Simulation summary

DFT-r2SCAN run on InAs (indium arsenide) [F-43m], tensile loading in the [210] direction, uniaxial stress state finished: elastic modulus E in the small-strain limit = 65 GPa
DFT-r2SCAN run on CrSi2 [P6222], C40 structure, in tension along [10-10], other stresses relaxed finished: elastic modulus E in the small-strain limit = 419 GPa
DFT-r2SCAN run on Ti2N (dititanium nitride) [P42/mnm], anti-rutile-type structure, in tension along [001], other stresses relaxed finished: elastic modulus E in the small-strain limit = 418 GPa